Simulation summary

r²SCAN+rVV10 gives monoclinic ordered Al0.5Ga0.5Se (space group Cm) (remark: doubtful: it includes the strain energy of another functional's geometry) an energy of formation of -0.7 eV/atom.
OFR2 gives rhombohedral AlScF6 (space group R-3) an energy of formation of -3.7 eV/atom.
DFT (PBEsol) predicts that cubic CuCo4Zr (space group F-43m) has an energy of formation of -0.2 eV/atom.
DFT (PBEsol) predicts that rhombohedral VTaMo2C4 (space group R-3m) has an energy of formation of -0.3 eV/atom.
MS-PBEl gives tetragonal CuAu2Ti (space group P4mm) (remark: doubtful: it includes the strain energy of another functional's geometry) an energy of formation of -0.3 eV/atom.
SevenNet-l3i5 (machine-learned potential) gives Ni3Cu (space group P4/mmm) an energy of formation of 0.0 eV/atom.
TM gives orthorhombic Cu2Ir2WMo3 (space group C222) (remark: doubtful: it includes the strain energy of another functional's geometry) an energy of formation of 0.1 eV/atom.
hybrid DFT (HSE06) gives orthorhombic VTi2Si2Ge (space group Cmmm) an energy of formation of -0.5 eV/atom.
DFT (LDA) predicts that cubic Cu2YMg (space group Fm-3m) has an energy of formation of -0.2 eV/atom.
hybrid DFT (HSE06) gives rhombohedral AlCdAsS (space group R3m) an energy of formation of -0.7 eV/atom.
HSE06+D3(BJ) predicts that VMoSSe3 (space group P3m1) has an energy of formation of -0.9 eV/atom.
MS2 predicts that trigonal ZrIn2F6 (space group P-3m1) (remark: doubtful: it includes the strain energy of another functional's geometry) has an energy of formation of -2.7 eV/atom.
PET-OMAD-S (machine-learned potential) gives cubic RbNaTe (space group F-43m) an energy of formation of -0.9 eV/atom.
PET-OMat-S (machine-learned potential) predicts that hexagonal InCu2Au3 (space group P-6m2) has an energy of formation of 0.1 eV/atom.
DFT (r2SCAN) gives HfZr2RuN4 (space group P-6m2) an energy of formation of -1.1 eV/atom.
hybrid DFT (HSE06) predicts that orthorhombic Bi2PbK2 (space group Ibam) has an energy of formation of -0.2 eV/atom.